DFT results

Crystal	Symmetry	System	Theory	Remark	Result
L12 Zr₃Al	-	(111) facet, slab: large	BEEF-vdW, on RPBE's structures	-	energy of adsorption E_ad of hydrogen at the BEEF-vdW level -1.08 eV
CaGeN2	I-42d	-	r2SCAN	-	shear modulus 55 GPa; E 143 GPa
Pb₂₄NiSn₇Te₃₂ (lead nickel tin telluride)	R3m, No. 160	-	r²SCAN+rVV10	-	V/N 34 Å³/atom
Pd4Cu3Si	I4/mmm	(116) surface	r2SCAN	-	work function φ 4.7 eV
Ba-Ag-Zn compound BaAg₃Zn₂	Cmcm, No. 63	(530) facet	r²SCAN+rVV10	-	surface energy 0.9 J/m2
La2NiO4	P42/ncm	(001) surface, slab: large	r2SCAN	-	energy of adsorption of NH₃ (r²SCAN meta-GGA) -0.67 eV
Sb₂O₂Se	Pnnm, No. 58	-	HSE06	-	E_form -0.8 eV per atom
potassium selenide	Pnma, No. 62	-	HSE06	-	calculated energy gap 3.0 eV
β-vanadium pentoxide	P2₁/m, No. 11	Hf(V)	r²SCAN+rVV10, against HSE06's band edges	-	defect donor level below the conduction band edge 2.08 eV; acceptor level above the VBM 0.97 eV; deepest defect energy level (above the VBM or below the CBM, whichever is closer) 0.97 eV; defect emission peak energy 0.93 eV; classical capture barrier height in the configuration coordinate diagram 0.22 eV
Nd₂MnGaO₆ (neodymium manganese gallium oxide)	P2₁/c, No. 14	neutral Va(O), O-rich	r2SCAN	-	formation enthalpy 4.8 eV
Be8Al8VSi7N24	P1	-	r2SCAN	the magnetic order is undecided	maximum on-site magnetic moment 0.72 μB; magnetization 0.03 T; energy of the lowest non-ferromagnetic order relative to the ferromagnetic state 0.0 meV per magnetic atom
Ca₇Mo₄O₁₉ (calcium molybdenum oxide)	C2/m, No. 12	-	HSE06	-	calculated minimum direct band gap 3.38 eV; calculated band gap including spin-orbit coupling 3.32 eV